Computed values

Q: What does PBEsol+D3(BJ)-ATM+SOC give for Al3GaP2AsSb (space group Pmm2)?
A: The maximum phonon frequency at Γ (simulation cell) is 418.9 cm-1 and the mixing energy relative to Ga₄P₂AsSb and Al₄P₂AsSb in the Pmm2 structure is 11.25 meV per atom.

Task: estimate the DFT-r2SCAN result for PbRbSbBr₂Cl₄ (space group C2).
Answer: maximum phonon frequency at Γ (simulation cell) 230.4 cm-1 and mixing energy relative to RbPbSbCl₆ and RbPbSbBr₆ in the P312 structure -1.892 meV per atom

Task: estimate the DFT-r2SCAN result for CdCaF₄ (space group P4/mmm).
Answer: maximum phonon frequency at Γ (simulation cell) 404.1 cm-1 and mixing energy relative to CaF₂ and CdF₂ in the Fm3̄m structure 2.406 meV per atom

Q: What does MACE-MPA-0 (machine-learned potential) give for Pd₃Al (space group R3̄m)?
A: The maximum phonon frequency at Γ (simulation cell) is 223.0 cm-1.

Q: What does DFT-r2SCAN give for ScB₃N₄ (space group Pm)?
A: The maximum phonon frequency at Γ (simulation cell) is 1202 cm-1.

Q: What does DFT-r2SCAN give for ScSeO₃Cl (space group P2₁/m)?
A: The maximum phonon frequency at Γ (simulation cell) is 880.1 cm-1.

Task: estimate the DFT-r2SCAN result for Sn₃Ge₃S₂Te₄ (space group Cm) (remark: doubtful: the cells may differ in a second way, such as a distortion that only some of them made, so their differences needn't come from the stated change).
Answer: maximum phonon frequency at Γ (simulation cell) 227.8 cm-1

Task: estimate the DFT-PBEsol result for AlLaSeS (space group Pm).
Answer: maximum phonon frequency at Γ (simulation cell) 333.5 cm-1 and mixing energy relative to LaAlSe₂ and LaAlS₂ in the Pm structure 34.48 meV per atom